DFT results

With r2SCAN, we obtain for a Zn atom (bonded to 4 O; to 5 O without the defect; 3.87 Å from the defect) at an O vacancy (charge 0; the missing O was bonded to 1 In, 1 Ga and 1 Zn; nearest metals Zn at 1.5 Å, Ga at 1.7 Å, In at 2.1 Å, Ga at 2.9 Å and Zn at 3.5 Å) in amorphous multicomponent oxide with In, Ga and Zn cations in a mole ratio of 2:1:1 (remark: such values missed their lab check; a learned potential made the glass) a C_Q (e²qQ/h) of ⁶⁷Zn of -22.9 MHz and an electric field gradient asymmetry parameter of 0.34.
With r2SCAN, we obtain for a Zn atom (bonded to 4 O; 2.64 Å from the defect) at interstitial H (charge -1; as a hydroxyl; nearest metals Zn at 2.2 Å, Zn at 2.3 Å, Zn at 2.4 Å, Zn at 2.6 Å and In at 2.8 Å) in In-Zn-O in the amorphous phase (In:Zn at. ratio 1:3) (remark: such values missed their lab check; a learned potential made the glass; it may ionize in a larger cell; metals trap two of the electrons, and in HSE06 such forms are almost never as stable as charge +1) a C_Q (e²qQ/h) of ⁶⁷Zn of 40.0 MHz and an electric field gradient asymmetry parameter of 0.14.
Calculations on a Zn atom (bonded to 4 O; 3.56 Å from the defect) at an O vacancy holding two H (charge +2; as one H on metal and a hydroxyl; the missing O was bonded to 2 Ga and 1 Zn; nearest metals Ga at 1.4 Å, Zn at 1.9 Å, Ga at 2.3 Å, Zn at 3.6 Å and Zn at 3.6 Å) in amorphous Ga-Zn oxide (Ga:Zn = 1:5) with LAK on r²SCAN geometries (remark: such values missed their lab check; a learned potential made the glass; includes a lasting rearrangement of the glass) yield a C_Q (e²qQ/h) of ⁶⁷Zn of -29.2 MHz.
Calculations on a Zn atom (bonded to 3 O and 1 H; to 4 O without the defect; 1.73 Å from the defect) at an O vacancy holding one H (charge +1; as H on metal; the missing O was bonded to 4 Zn; nearest metals Zn at 2.1 Å, Zn at 2.3 Å, Zn at 2.4 Å, Zn at 2.6 Å and Zn at 3.3 Å) in amorphous In-Ga-Zn oxide (In:Ga:Zn = 1:1:4) with LAK on r²SCAN geometries (remark: such values missed their lab check; a learned potential made the glass; includes a lasting rearrangement of the glass) yield a C_Q (e²qQ/h) of ⁶⁷Zn of -17.6 MHz.
With HSE06 on r²SCAN geometries, we obtain for a Zn atom (bonded to 4 O at 1.92 to 2.07 Å) in amorphous multicomponent oxide with In, Ga and Zn cations in a mole ratio of 1:3:2 (defect-free, melt-quenched sample 7) (remark: such values missed their lab check; a learned potential made the glass) a C_Q (e²qQ/h) of ⁶⁷Zn of 23.1 MHz.
Calculations on a Zn atom (bonded to 4 O; 3.90 Å from the defect) at an O vacancy holding one H (charge +1; as H on metal; the missing O was bonded to 3 In and 1 Zn; nearest metals In at 2.0 Å, In at 2.2 Å, Zn at 2.2 Å, In at 2.7 Å and In at 3.5 Å) in amorphous multicomponent oxide with In, Ga and Zn cations in a mole ratio of 5:1:3 with LAK on r²SCAN geometries (remark: such values missed their lab check; a learned potential made the glass) yield a C_Q (e²qQ/h) of ⁶⁷Zn of 22.0 MHz.
Calculations on a Zn atom (bonded to 5 O at 1.94 to 2.35 Å) in amorphous multicomponent oxide with In, Ga and Zn cations in a mole ratio of 1:2:1 (defect-free, melt-quenched sample 3) with LAK on r²SCAN geometries (remark: such values missed their lab check; a learned potential made the glass) yield a C_Q (e²qQ/h) of ⁶⁷Zn of -18.3 MHz.
Calculations on a Zn atom (bonded to 4 O; 3.43 Å from the defect) at an O vacancy holding one H (charge +1; as H on metal; the missing O was bonded to 4 In; nearest metals In at 2.1 Å, In at 2.1 Å, In at 2.4 Å, In at 2.5 Å and In at 3.6 Å) in In-Zn-O in the amorphous phase (In:Zn at. ratio 1:1) with r2SCAN (remark: such values missed their lab check; a learned potential made the glass) yield a C_Q (e²qQ/h) of ⁶⁷Zn of 13.9 MHz and an electric field gradient asymmetry parameter of 0.62.
Calculations on a Zn atom (bonded to 4 O; 2.55 Å from the defect) at interstitial H (charge +1; as a hydroxyl; nearest metals Zn at 2.5 Å, Zn at 2.5 Å, Zn at 2.5 Å, Zn at 2.6 Å and Zn at 2.7 Å) in In-Zn-O in the amorphous phase (In:Zn at. ratio 1:5) with LAK on r²SCAN geometries (remark: such values missed their lab check; a learned potential made the glass) yield a C_Q (e²qQ/h) of ⁶⁷Zn of 28.3 MHz.
Calculations on a Zn atom (bonded to 4 O at 1.91 to 2.14 Å) in melt-quenched amorphous InGaZnO4 (quench rate 3 K/ps) (defect-free, melt-quenched sample 7) with LAK on r²SCAN geometries (remark: such values missed their lab check; a learned potential made the glass) yield a C_Q (e²qQ/h) of ⁶⁷Zn of -20.2 MHz.
With HSE06 on r²SCAN geometries, we obtain for a Zn atom (bonded to 4 O; 2.50 Å from the defect) at interstitial H (charge +1; as a hydroxyl; nearest metals Ga at 2.4 Å, Zn at 2.5 Å, Zn at 2.5 Å, Zn at 2.6 Å and Zn at 2.8 Å) in Ga-Zn-O in the amorphous phase (Ga:Zn at. ratio 1:2) (remark: such values missed their lab check; a learned potential made the glass; includes a lasting rearrangement of the glass) a C_Q (e²qQ/h) of ⁶⁷Zn of -5.2 MHz.
Calculations on a Zn atom (bonded to 3 O and 1 H; to 4 O without the defect; 1.74 Å from the defect) at an O vacancy holding two H (charge 0; as two H on metals; the missing O was bonded to 1 In, 1 Ga and 2 Zn; nearest metals Ga at 1.9 Å, Zn at 2.1 Å, Zn at 2.1 Å, In at 2.4 Å and Zn at 3.3 Å) in amorphous multicomponent oxide with In, Ga and Zn cations in a mole ratio of 2:1:3 with r2SCAN (remark: such values missed their lab check; a learned potential made the glass) yield a C_Q (e²qQ/h) of ⁶⁷Zn of 20.9 MHz and an electric field gradient asymmetry parameter of 0.41.